Calculated properties

- (10-10)-oriented AlN whose outermost Al atoms each carry one NH2 and whose outermost N atoms each carry one H, surface N atom (bonded to Al, and to Ta of the adsorbate; accepting 2 H bonds from N; level with the adsorbate-free surface's top heavy atom) beside the adsorbed product of the step N-H* + N-Ta(NH2)4* → (N)2Ta(NH2)3* + NH3 (earlier: TaCl5 binds at N-H and loses Cl as HCl, then NH3 replaces the grafted group's Cl with NH2, releasing HCl (four times)), areal coverage of 1.08 per square nanometer: r2SCAN on r2SCAN+rVV10 geometries (remark: one NH2 had gained or lost an atom beforehand, which the equation doesn't show; the product may have lower forms) Bader charge on N in the ground state -1.64 e, Bader charge on core-ionised N, counting the hole's positive charge -1.31 e